Computed values

monoclinic HfO2 in P21/c, W on Hf's site next to a vacancy of Hf, net spin 0 μB at charge -2 and 1 μB at charge -3 by HSE06 + one-dimensional multiphonon theory (remark: such values missed their lab check badly, and real capture can be far faster) → direct NMP electron capture cross section, 300 K, charge state -2 4.9e-21 cm², direct NMP electron capture cross section, 150 K, charge state -2 1.7e-22 cm², direct NMP electron capture cross section, 450 K, charge state -2 3.5e-20 cm², nonradiative electron capture coefficient at 300 K, direct multiphonon emission, for a center initially in charge state -2 4.6e-14 cm³/s, Eσ for electron capture near 300 K, initial charge state q = -2 0.13 eV
Si, bismuth on a lattice site next to a carbon interstitial, net spin 1 μB at charge 0 and 0 μB at charge -1 by r2SCAN + one-dimensional multiphonon theory with HSE06 coupling (remark: other routes probably dominate; such values missed their lab check badly, and real capture can be far faster) → direct NMP electron capture cross section, 300 K, charge state 0 1.5e-15 cm²
β-Si₃N₄, phosphorus-for-silicon substitution next to a phosphorus-for-silicon substitution, net spin 1 μB at charge -1 and 0 μB at charge -2 by r2SCAN + one-dimensional multiphonon theory with HSE06 coupling (remark: it has rearranged away from the named sites; one charge is never the lowest (negative U); other routes probably dominate; such values missed their lab check badly, and real capture can be far faster) → direct non-radiative multiphonon capture cross-section for holes at 300 K, defect initially in charge state -2 4.4e-22 cm²
zinc-blende SiC, copper-for-silicon substitution, net spin 3 μB at charge 0 and 2 μB at charge -1 by HISS + one-dimensional multiphonon theory with HSE06 coupling (remark: the spin is unsure; other routes probably dominate; such values missed their lab check badly, and real capture can be far faster) → direct non-radiative multiphonon capture cross-section for holes at 300 K, defect initially in charge state -1 7.5e-22 cm²
cubic In₂O₃, fluorine-for-oxygen substitution next to an indium vacancy, on the In site with 6 O neighbours at a mean 2.19 Å, net spin 2 μB at charge +2 and 1 μB at charge +1 by HISS + one-dimensional multiphonon theory with HSE06 coupling (remark: the same atoms are lower as another defect; the host also self-traps holes; the repulsion is overstated; such values missed their lab check badly, and real capture can be far faster) → direct non-radiative multiphonon capture cross-section for holes at 300 K, defect initially in charge state +1 4.3e-21 cm²
monoclinic InGaZnO₄ in P2/m, No. 10, nitrogen-for-oxygen substitution next to a silicon-for-gallium substitution, with its cations ordered, on the O site with 2 Ga + 2 Zn neighbours at a mean 2.03 Å, net spin 1 μB at charge +3 and 0 μB at charge +2 by HISS + one-dimensional multiphonon theory with HSE06 coupling (remark: the pair isn't bound at some charges; the repulsion is overstated; such values missed their lab check badly, and real capture can be far faster) → direct non-radiative multiphonon capture cross-section for holes at 300 K, defect initially in charge state +2 2.8e-21 cm²
MgO in Fm-3m, Nb on Mg's site, net spin 2 μB at charge +1 and 3 μB at charge 0 by DD-r2SCAN + one-dimensional multiphonon theory with HSE06 coupling (remark: the carrier changes its orbital on the way; other routes probably dominate; such values missed their lab check badly, and real capture can be far faster) → direct NMP electron capture cross section, 300 K, charge state +1 9.2e-23 cm²
wurtzite AlN in P63mc, O on N's site, net spin 0 μB at charge +1 and 1 μB at charge 0 by DD-r2SCAN + one-dimensional multiphonon theory with HSE06 coupling (remark: one charge is never the lowest (negative U); from an extrapolated curve; near or past the s-wave limit, so it only shows fast capture; such values missed their lab check badly, and real capture can be far faster) → direct NMP electron capture cross section, 300 K, charge state +1 5e-13 cm²
HfZrO4 in Pc, Ta on Hf's site, net spin 1 μB at charge -2 and 0 μB at charge -3 by HSE06 + one-dimensional multiphonon theory (remark: one charge is never the lowest (negative U); the carrier changes its orbital on the way; from an extrapolated curve; such values missed their lab check badly, and real capture can be far faster) → direct NMP electron capture cross section, 300 K, charge state -2 4e-19 cm², direct NMP electron capture cross section, 150 K, charge state -2 6e-22 cm², direct NMP electron capture cross section, 450 K, charge state -2 6.1e-18 cm², nonradiative electron capture coefficient at 300 K, direct multiphonon emission, for a center initially in charge state -2 3.4e-12 cm³/s, Eσ for electron capture near 300 K, initial charge state q = -2 0.20 eV
rutile TiO₂ in P4₂/mnm, No. 136, rhenium-for-titanium substitution, net spin 2 μB at charge +1 and 3 μB at charge 0, in a metastable form at charge +1 by DD-r2SCAN + one-dimensional multiphonon theory with HSE06 coupling (remark: the carrier changes its orbital on the way; depends on the cell's size; from an extrapolated curve; other routes probably dominate; such values missed their lab check badly, and real capture can be far faster) → direct NMP electron capture cross section, 300 K, charge state +1 7.6e-18 cm²
beta-Ga₂O₃, selenium-for-oxygen substitution, on the O site with 4 Ga neighbours at a mean 2.01 Å, net spin 1 μB at charge +5 and 0 μB at charge +4 by r2SCAN + one-dimensional multiphonon theory with HSE06 coupling (remark: it has rearranged away from the named sites; one charge is never the lowest (negative U); an unsure charge correction; one charge would lose its carrier to a band; from an extrapolated curve; other routes probably dominate; such values missed their lab check badly, and real capture can be far faster) → direct NMP electron capture cross section, 300 K, charge state +5 3e-22 cm²
wurtzite GaN in P63mc, Ge on Ga's site next to a vacancy of Ga, net spin 1 μB at charge -1 and 0 μB at charge -2 by HSE06 + one-dimensional multiphonon theory (remark: from an extrapolated curve; other routes probably dominate; such values missed their lab check badly, and real capture can be far faster) → direct non-radiative multiphonon capture cross-section for holes at 300 K, defect initially in charge state -2 1.9e-21 cm², direct non-radiative multiphonon capture cross-section for holes at 150 K, defect initially in charge state -2 9.4e-22 cm², direct non-radiative multiphonon capture cross-section for holes at 450 K, defect initially in charge state -2 7.4e-21 cm², hole capture coefficient Cp at 300 K by direct multiphonon capture, initial charge state -2 1.9e-14 cm³/s, activation energy of the hole capture cross section near 300 K for charge state -2 0.06 eV
h-BN in P6₃/mmc, No. 194, boron vacancy, net spin 1 μB at charge -2 and 0 μB at charge -3, in a metastable form at charge -3 by HSE06 + one-dimensional multiphonon theory (remark: an unsure charge correction; the repulsion is overstated; such values missed their lab check badly, and real capture can be far faster) → direct NMP electron capture cross section, 300 K, charge state -2 6.4e-23 cm², direct NMP electron capture cross section, 450 K, charge state -2 7.9e-22 cm², nonradiative electron capture coefficient at 300 K, direct multiphonon emission, for a center initially in charge state -2 6.9e-16 cm³/s, Eσ for electron capture near 300 K, initial charge state q = -2 0.17 eV
wurtzite ZnO in P63mc, vacancy of Zn next to interstitial H, net spin 2 μB at charge +1 and 1 μB at charge 0 by HSE06 + one-dimensional multiphonon theory (remark: the carrier changes its orbital on the way; from an extrapolated curve; such values missed their lab check badly, and real capture can be far faster) → direct non-radiative multiphonon capture cross-section for holes at 300 K, defect initially in charge state 0 8.6e-16 cm², direct non-radiative multiphonon capture cross-section for holes at 150 K, defect initially in charge state 0 3.9e-16 cm², direct non-radiative multiphonon capture cross-section for holes at 450 K, defect initially in charge state 0 1.2e-15 cm², hole capture coefficient Cp at 300 K by direct multiphonon capture, initial charge state 0 7.7e-09 cm³/s, activation energy of the hole capture cross section near 300 K for charge state 0 0.03 eV
corundum (Al₂O₃), rhenium-for-aluminum substitution, net spin 1 μB at charge +3 and 2 μB at charge +2 by HSE06 + one-dimensional multiphonon theory (remark: from an extrapolated curve; the repulsion is overstated; such values missed their lab check badly, and real capture can be far faster) → direct non-radiative multiphonon capture cross-section for holes at 300 K, defect initially in charge state +2 1.8e-21 cm², direct non-radiative multiphonon capture cross-section for holes at 150 K, defect initially in charge state +2 5e-23 cm², direct non-radiative multiphonon capture cross-section for holes at 450 K, defect initially in charge state +2 9.4e-21 cm², hole capture coefficient Cp at 300 K by direct multiphonon capture, initial charge state +2 1.5e-14 cm³/s, activation energy of the hole capture cross section near 300 K for charge state +2 0.11 eV
hexagonal La₂O₃, carbon-for-oxygen substitution, net spin 1 μB at charge -1 and 0 μB at charge -2 by HSE06 + one-dimensional multiphonon theory (remark: other routes probably dominate; depends on where the coupling is taken; such values missed their lab check badly, and real capture can be far faster) → direct NMP electron capture cross section, 300 K, charge state -1 1.2e-22 cm², direct NMP electron capture cross section, 150 K, charge state -1 1e-23 cm², direct NMP electron capture cross section, 450 K, charge state -1 6.4e-22 cm², nonradiative electron capture coefficient at 300 K, direct multiphonon emission, for a center initially in charge state -1 1.3e-15 cm³/s, Eσ for electron capture near 300 K, initial charge state q = -1 0.11 eV
monoclinic ZrO₂ in P2₁/c, No. 14, magnesium-for-zirconium substitution, net spin 2 μB at charge +2 and 1 μB at charge +1 by DD-r2SCAN + one-dimensional multiphonon theory with HSE06 coupling (remark: the same atoms are lower as another defect; the host also self-traps holes; from an extrapolated curve; such values missed their lab check badly, and real capture can be far faster) → direct non-radiative multiphonon capture cross-section for holes at 300 K, defect initially in charge state +1 5.2e-17 cm²
rutile SnO₂, magnesium-for-tin substitution, net spin 2 μB at charge 0 and 1 μB at charge -1 by HISS + one-dimensional multiphonon theory with HSE06 coupling (remark: other routes probably dominate; such values missed their lab check badly, and real capture can be far faster) → direct NMP electron capture cross section, 300 K, charge state 0 1.1e-21 cm²
zinc-blende CdTe in F-43m, Os on Cd's site, net spin 0 μB at charge +2 and 1 μB at charge +1 by HSE06 + one-dimensional multiphonon theory (remark: such values missed their lab check badly, and real capture can be far faster) → direct non-radiative multiphonon capture cross-section for holes at 300 K, defect initially in charge state +1 3e-16 cm², direct non-radiative multiphonon capture cross-section for holes at 150 K, defect initially in charge state +1 5.9e-17 cm², direct non-radiative multiphonon capture cross-section for holes at 450 K, defect initially in charge state +1 5.1e-16 cm², hole capture coefficient Cp at 300 K by direct multiphonon capture, initial charge state +1 3.9e-09 cm³/s, activation energy of the hole capture cross section near 300 K for charge state +1 0.04 eV
diamond-cubic Ge in Fd-3m, P on Ge's site next to P on Ge's site, net spin 1 μB at charge +1 and 0 μB at charge 0 by HSE06 + one-dimensional multiphonon theory (remark: the pair isn't bound at some charges; from an extrapolated curve; other routes probably dominate; such values missed their lab check badly, and real capture can be far faster) → direct NMP electron capture cross section, 300 K, charge state +1 6.9e-15 cm², direct NMP electron capture cross section, 150 K, charge state +1 1.2e-15 cm², direct NMP electron capture cross section, 450 K, charge state +1 1.2e-14 cm², nonradiative electron capture coefficient at 300 K, direct multiphonon emission, for a center initially in charge state +1 1.7e-07 cm³/s, Eσ for electron capture near 300 K, initial charge state q = +1 0.05 eV
sinoite (Si₂N₂O), cobalt-for-silicon substitution, net spin 6 μB at charge +1 and 5 μB at charge 0 by HSE06 + one-dimensional multiphonon theory (remark: such values missed their lab check badly, and real capture can be far faster) → direct non-radiative multiphonon capture cross-section for holes at 300 K, defect initially in charge state 0 2.3e-15 cm², direct non-radiative multiphonon capture cross-section for holes at 150 K, defect initially in charge state 0 1.7e-15 cm², direct non-radiative multiphonon capture cross-section for holes at 450 K, defect initially in charge state 0 3e-15 cm², hole capture coefficient Cp at 300 K by direct multiphonon capture, initial charge state 0 1.8e-08 cm³/s, activation energy of the hole capture cross section near 300 K for charge state 0 0.02 eV